Computed values

Ga2Al3As3Sb2 in Imm2 (+1.5% isotropic strain within the (001) plane) was studied in DFT-PBEsol (remark: without LO-TO splitting), where its highest Γ-point phonon frequency equals 352 cm-1. Within MACE-MPA-0 (machine-learned potential), CaMg2Ni2 in I4/mmm (remark: without LO-TO splitting) is found to have a highest Γ-point phonon frequency of 281 cm-1. Within MACE-MPA-0 (machine-learned potential), KNaCu2Te2 in P-3m1 (remark: without LO-TO splitting) is found to have a highest Γ-point phonon frequency of 177 cm-1. LiAgAl2TeSe3 in Cm was studied in PET-OMat-S (machine-learned potential), where its aggregate shear-wave velocity V_S equals 2.043 km s⁻¹ and its Debye temperature from elastic constants equals 230.3 K.